Crystal, Symmetry, Theory, Result
PbPdLi, P6₃/mmc, DFT (r2SCAN), average partial charge on lithium by Bader partitioning 0.87 e; average partial charge on palladium by Bader partitioning -0.81 e; average partial charge on lead by Bader partitioning -0.06 e
ordered TaSe₀.₅S₁.₅, P6̄m2, r2SCAN+rVV10, average partial charge on tantalum by Bader partitioning 1.81 e; average partial charge on selenium by Bader partitioning -0.78 e; average partial charge on sulfur by Bader partitioning -0.94 e
SnIn₂Br₆, R3, r2SCAN+rVV10, average partial charge on indium by Bader partitioning 1.14 e; average partial charge on tin by Bader partitioning 1.20 e; average partial charge on bromine by Bader partitioning -0.58 e
Ag2MnF8, C2/m, r2SCAN+U, average partial charge on silver by Bader partitioning 1.33 e; average partial charge on manganese by Bader partitioning 2.27 e; average partial charge on fluorine by Bader partitioning -0.62 e
AlCo₂Sc, Pmma, DFT (r2SCAN), average partial charge on scandium by Bader partitioning 1.49 e; average partial charge on cobalt by Bader partitioning -0.85 e; average partial charge on aluminum by Bader partitioning 0.21 e
MnMgB₄, Pbam, DFT (r2SCAN), average partial charge on magnesium by Bader partitioning 1.72 e; average partial charge on manganese by Bader partitioning 0.72 e; average partial charge on boron by Bader partitioning -0.61 e
Mo₂Ca₅N₇, P1̄, DFT (r2SCAN), average partial charge on calcium by Bader partitioning 1.50 e; average partial charge on molybdenum by Bader partitioning 1.93 e; average partial charge on nitrogen by Bader partitioning -1.62 e
Zn₂Ni₄La₃, C2/m, DFT (r2SCAN), average partial charge on lanthanum by Bader partitioning 1.22 e; average partial charge on nickel by Bader partitioning -0.77 e; average partial charge on zinc by Bader partitioning -0.29 e
Ti5Si2Sb2, Cmce, DFT (r2SCAN), average partial charge on titanium by Bader partitioning 1.22 e; average partial charge on silicon by Bader partitioning -1.66 e; average partial charge on antimony by Bader partitioning -1.38 e
BaAg2SiSe2S2, Fmm2, r2SCAN+rVV10, average partial charge on silver by Bader partitioning 0.36 e; average partial charge on barium by Bader partitioning 1.51 e; average partial charge on silicon by Bader partitioning 2.49 e; average partial charge on selenium by Bader partitioning -1.09 e; average partial charge on sulfur by Bader partitioning -1.26 e
boron subarsenide (B₆As), -, DFT (r2SCAN), average partial charge on boron by Bader partitioning 0.04 e; average partial charge on arsenic by Bader partitioning -0.27 e
Pb₂CaI₆, R3̄m, r2SCAN+rVV10, average partial charge on calcium by Bader partitioning 1.53 e; average partial charge on lead by Bader partitioning 0.99 e; average partial charge on iodine by Bader partitioning -0.58 e